Σ5 (001) twist grain boundary in fcc Au by r2SCAN → shortest gold-gold distance 2.69 Å